* zinc oxide (space group P3m1): LAK median of the energy distribution of optical transitions 8.691 eV
* SbP3 (space group R3): DFT-PBEsol median of the energy distribution of optical transitions 1.644 eV
* trirutile zinc tantalate, (100) in-plane biaxial strain of +0.5%: DFT-PBEsol median of the energy distribution of optical transitions 6.229 eV, strain energy 0.415 meV/atom, half-trace of the in-plane stress tensor (compression negative) 1.322 GPa
* Bi2SeO6 (space group Cmce): DFT-PBEsol median of the energy distribution of optical transitions 5.409 eV
* Cs2LiRhF6 (space group Fm-3m), on the lattice of Rb2LiRhF6: DFT-PBEsol median of the energy distribution of optical transitions 11.66 eV
* H₄NiO₂I₂ (space group Pmna), external pressure of 2.5 GPa: GW (G₀W₀@r2SCAN) median of the energy distribution of optical transitions 9.938 eV
* silver aluminate (space group P6₃/mmc): DFT-r2SCAN median of the energy distribution of optical transitions 5.377 eV
* AuAlSnSe4 (space group C2), I-4 order: GW (G₀W₀@HSE06) median of the energy distribution of optical transitions 4.962 eV
* BeHg3SeTe3 (space group Amm2), at 1 GPa: DFT-r2SCAN median of the energy distribution of optical transitions 3.248 eV
* Ge (space group P43212), -1.5% biaxial strain in the (100) plane: TASK median of the energy distribution of optical transitions 3.152 eV
* GaAgSO (space group Pc), P1 ordering, 50% unlike pairs: TASK median of the energy distribution of optical transitions 7.644 eV
* CdNaF₃ (space group R3c), uniaxially strained by +2% along [112̄0]: DFT-PBEsol median of the energy distribution of optical transitions 11.07 eV, strain energy 0.835 meV/atom, longitudinal stress in uniaxial tension (+) or compression (−) 1.098 GPa
* CdBaNH (space group P6₃mc): DFT-PBEsol median of the energy distribution of optical transitions 4.014 eV, hole effective mass (harmonic mean over directions) 1.099 m0
* Ir8Te5S7 (space group P1): M11-L median of the energy distribution of optical transitions 3.695 eV
* ordered Hf₀.₅Zr₀.₅O₃ (space group Pm): AK13 median of the energy distribution of optical transitions 9.376 eV
* Ba₂KO₆Br (space group R3̄): GAM median of the energy distribution of optical transitions 8.402 eV
* CaNiF6 (space group R-3): DFT-r2SCAN median of the energy distribution of optical transitions 5.262 eV
* GaIn₄B₂P₇ (space group Imm2): DFT-r2SCAN median of the energy distribution of optical transitions 4.471 eV
* Cs2GaH4F (space group P4/mmm): HSE06+BSE median of the energy distribution of optical transitions 6.263 eV
* Zr₂N₂Te (space group Immm), (001) in-plane biaxial strain of +2%: SOGGA11 median of the energy distribution of optical transitions 3.901 eV, strain energy 9.845 meV/atom, half-trace of the in-plane stress tensor (compression negative) 4.177 GPa
* PtN₂O₂ (space group R3̄m), uniaxially strained by +2.4% along [11̄00]: TASK median of the energy distribution of optical transitions 5.404 eV
* Lu2TaNbO8 (space group P2), on the lattice of Gd2TaNbO8: DFT-PBEsol median of the energy distribution of optical transitions 7.875 eV
* Ca₂PN₃ (space group Cmce): DFT-r2SCAN median of the energy distribution of optical transitions 8.203 eV
* ordered Si₀.₅Ge₀.₃₇₅Sn₀.₁₂₅ (space group Cmm2): LAK median of the energy distribution of optical transitions 4.107 eV
* Cd₃GeO₄ (space group P1), using the Hg₃GeO₄ cell parameters: DFT-PBEsol median of the energy distribution of optical transitions 4.369 eV
* PtHfCa₄O₈ (space group P2/m): v2-sregTM median of the energy distribution of optical transitions 7.521 eV
* Ba3V2O8 (space group R-3m): LAK median of the energy distribution of optical transitions 7.961 eV
* TiSeS4 (space group P2/m): r2SCAN+D3(BJ) median of the energy distribution of optical transitions 2.341 eV
* Rb₂GeBr₃Cl₂I (space group Cm), Cm ordering, 50% unlike pairs: PBE0 median of the energy distribution of optical transitions 8.987 eV
* Zn₃Mg₃Se₅Te (space group P3m1), using the Cd₃Zn₃Se₅Te cell parameters: DFT-r2SCAN median of the energy distribution of optical transitions 5.819 eV
* CaSiN2 (space group P4/nmm): DFT-PBEsol median of the energy distribution of optical transitions 7.310 eV
* K2Li4SbAs (space group Pmm2), +0.75% biaxial strain in the (001) plane: DFT-PBEsol median of the energy distribution of optical transitions 3.380 eV, strain energy 0.350 meV/atom, half-trace of the in-plane stress tensor (compression negative) 0.354 GPa